Computed values

We ran GGA-PBE on Al3PSb2 (space group P3m1, no. 156) and found that its cell volume per atom is 27 Å^3/atom.

We ran WC on an isolated sheet of niobium(IV) selenide and found that its electron work function is 5.6 eV.

We ran SevenNet-0 (machine-learned potential) on Sr2ZrSnO6 (space group I4/m, no. 87) and found that its cell volume per atom is 14 Å^3/atom.

When GeSi2O6 (space group C222, no. 21) is calculated with r²SCAN, the CBM effective mass is 0.54 m0.

We ran GGA-PBEsol on KScTi2O6 (space group Pmm2) and found that its ΔEf is -3.0 eV per atom.

We ran r2SCAN+D4 on MgCd2ZnS4 (space group Pm) (+2.4% biaxial strain in the (001) plane) and found that its lowest zone-center optical phonon frequency (negative if imaginary) is 48.08 cm⁻¹, its average electronic part of the relative permittivity is 4.963 and its long-wavelength refractive index n∞ averaged over polarisation directions is 2.228.

When Sn6Ge2SSe5Te2 (space group Pm, no. 6) is calculated with GGA-PBEsol, the directional harmonic mean hole mass ⟨1/mh*⟩⁻¹ is 0.221 m0.

We ran GGA-PBEsol on CsS2 (space group I4/mmm, no. 139) and found that its calculated energy band gap is 0.0 eV.

We ran PET-MAD-S 1.6 (machine-learned potential) on LaNbSe4 (space group P-4m2, no. 115) (at 4.5 GPa) and found that its cell volume per atom is 25 Å^3/atom.

When Ta2S5 (space group Pmmn, no. 59) is calculated with r²SCAN, the directional harmonic mean hole mass ⟨1/mh*⟩⁻¹ is 1.403 m0.

When MgZnNI (space group R3m) (at 12 GPa) is calculated with GGA-PBE, the volumetric strain is -12.85 %.

When SnSi2C3 (space group P3m1, no. 156) ((0001) biaxial strain, ε = -2%) is calculated with GGA-PBE, the lowest zone-center optical phonon frequency (negative if imaginary) is 119.6 cm⁻¹.

We ran PET-MAD-S 1.6 (machine-learned potential) on beta-tritin tetranitride (remark: without LO-TO splitting) and found that its maximum zone-center phonon frequency (no LO-TO splitting) is 755 cm⁻¹.

We ran GGA-PBEsol on an isolated sheet of Mo2S3Se (isotropic in-plane strain of +2%) (remark: doubtful) and found that its CBM depth below vacuum is 4.5 eV.

When Sc6InAlN8 (space group Pmmm, no. 47) (uniaxially strained by -0.75% along [100]) is calculated with GGA-PBE, the CBM effective mass is 0.26 m0.

When Pb2SnTiO6 (space group P4/mmm, no. 123) is calculated with optB88-vdW (remark: doubtful: it includes the strain energy of another functional's geometry), the ΔEf is -2.1 eV per atom.